H-terminated Ge(111) (one H per surface Ge atom), etch step (*Ge)2Ge(OH)2 + H2O(g) + H2O(g) → (*Ge)Ge(OH)3 + *GeH + H2O(g) (H2O breaking the Ge-Ge back bond, with a second H2O as the proton's relay; once the site has reacted with 1 H2O), 1.25 nm² cell | r2SCAN+rVV10 | change in outward dipole moment per cell from the initial surface to the transition state 0.26 e Å | shift in the out-of-plane dipole per cell relative to the pre-step surface (positive toward vacuum, after reaction and loss of any volatile product) 0.02 e Å
Si0.5Ge0.5(100)-(2×1), with one H on each dimer atom, etch step H2O2(g) → H2O (near the surface, with no covalent bond to it) + O (on the site's neighbour Si and a further Si), with the surface's Si-Si parted (the first reaction of H2O2 near the Ge-Si back bond of (*Ge)(*Si)(*SiH)GeH), near the site: one Si that starts bonded to Si at 2.34, Si at 2.36, Si at 2.39 and Ge at 2.40 Å, 1.22 nm² cell | r2SCAN+rVV10 (remark: one random arrangement of the alloy) | change in outward dipole moment per cell from the initial surface to the transition state 0.04 e Å | Hirshfeld atomic charge q(Si) of the reacting atom at the TS 0.06 e | shift in the cell's outward dipole moment in the adsorbed-product state, referenced to the surface before the step -0.08 e Å